Computed values

Compound	Space group	System	Method	Remark	Result
Y3CuSiS7	P6_3	Cu-on-Y antisite (Cu_Y)	HSE06	further charges may be stable	(0/-) charge transition level above the VBM 0.27 eV; (0/-) charge transition level below the CBM 2.48 eV; (-/2-) charge transition level above the VBM 1.23 eV; (-/2-) charge transition level below the CBM 1.51 eV
wurtzite AlN	-	substitutional C impurity at the Al site (C_Al)	r²SCAN with HSE06 band edges	-	(+/0) charge transition level above the VBM 3.89 eV; (+/0) charge transition level below the CBM 1.71 eV; (0/-) charge transition level above the VBM 4.13 eV; (0/-) charge transition level below the CBM 1.46 eV
rhombohedral LaOF	-	substitutional vanadium impurity at the La site	r²SCAN with HSE06 band edges	-	(0/-) charge transition level above the VBM 4.32 eV; (0/-) charge transition level below the CBM 1.53 eV; (-/2-) charge transition level above the VBM 4.82 eV; (-/2-) charge transition level below the CBM 1.03 eV; (2-/3-) charge transition level above the VBM 5.40 eV; (2-/3-) charge transition level below the CBM 0.46 eV
Ga3AlO6	R-3	interstitial O	HSE06	-	(2+/+) charge transition level above the VBM 0.46 eV; (2+/+) charge transition level below the CBM 4.83 eV; (+/0) charge transition level above the VBM 1.40 eV; (+/0) charge transition level below the CBM 3.89 eV; (0/2-) charge transition level above the VBM 3.51 eV; (0/2-) charge transition level below the CBM 1.78 eV
Y4Si2O7S3	I41/amd	S on Si's site	HSE06	further charges may be stable	(2+/0) charge transition level above the VBM 1.21 eV; (2+/0) charge transition level below the CBM 2.33 eV
bixbyite In2O3	-	F-C pair (F_i–C_O)	HSE06	C_O–F_i(+3) can rearrange into a lower defect; C_O–F_i(+3) may not be converged; C_O–F_i(+2) can rearrange into a lower defect	(3+/2+) charge transition level above the VBM 2.25 eV; (3+/2+) charge transition level below the CBM 0.35 eV
AgC6F5	Cmcm	substitutional Cl impurity at the F site (Cl_F), site 8g at 0.24 0.4 0.25	r²SCAN+rVV10 with HSE06 band edges	further charges may be stable	(0/2-) charge transition level above the VBM 3.91 eV; (0/2-) charge transition level below the CBM 0.08 eV
BaYCuSe3	Cmcm	Cu-on-Y antisite (Cu_Y)	HSE06	further charges may be stable	(0/-) charge transition level above the VBM 0.04 eV; (0/-) charge transition level below the CBM 1.73 eV; (-/2-) charge transition level above the VBM 0.53 eV; (-/2-) charge transition level below the CBM 1.24 eV
Sr2MgBiSb	Cmc2_1	substitutional C impurity at the Bi site (C_Bi)	HSE06	further charges may be stable	(0/-) charge transition level above the VBM 0.40 eV; (0/-) charge transition level below the CBM 0.78 eV
ZnBeGe2N4	I-4	Ge vacancy defect (Vac_Ge), site 2d at 0 0.5 0.75	HSE06	further charges may be stable	(0/2-) charge transition level above the VBM 2.51 eV; (0/2-) charge transition level below the CBM 1.32 eV; (2-/3-) charge transition level above the VBM 2.57 eV; (2-/3-) charge transition level below the CBM 1.26 eV; (3-/4-) charge transition level above the VBM 3.22 eV; (3-/4-) charge transition level below the CBM 0.60 eV
Ba2MgB6O12	R-3	F on O's site, site 18f at 0.01 0.77 0.08	r²SCAN with HSE06 band edges	-	(+/-) charge transition level above the VBM 4.96 eV; (+/-) charge transition level below the CBM 2.23 eV
Cu2ZnSiTeS3	Cm	substitutional N impurity at the Te site (N_Te)	HSE06	-	(0/-) charge transition level above the VBM 0.11 eV; (0/-) charge transition level below the CBM 1.74 eV